{"formula": "Ti2NiPtAl2", "sg": "P-6m2", "xc": "r²SCAN", "Al 3p PDOS per atom integrated over occupied states": 2.5, "occupied Al 3p band centre relative to EF [eV]": -3.30}